* rhombohedral YGaH6 (space group R-3m, #166): RPA@r2SCAN E_f 0.02 eV/atom
* tetragonal CrPb2 (space group I4/mmm, #139): DFT-HSE06 (remark: not the ground state; doubtful: it relaxed to a cell whose proportions differ from the given one's by over 8%) E_f 0.18 eV/atom
* Cs2KRhCl6 (space group Fm-3m): DFT-r2SCAN E_f -1.76 eV/atom
* rhombohedral KMg4Bi3 (space group R-3m, #166): PET-MAD-S 1.6 (machine-learned potential) E_f -0.48 eV/atom
* cubic Sr2SiGeO6 (space group Fm-3m, #225): DFT (LDA) (remark: doubtful: it includes the strain energy of another functional's geometry) E_f -2.96 eV/atom
* tetragonal Ti2As (space group I4/mmm, #139): MS2 (remark: doubtful: it includes the strain energy of another functional's geometry) E_f -0.90 eV/atom
* tetragonal Ag2CuTaTe4 (space group P-42m, #111): DFT-PBEsol E_f -0.19 eV/atom
* monoclinic Si3CN4 (space group Pm, #6): RPA@r2SCAN E_f -0.39 eV/atom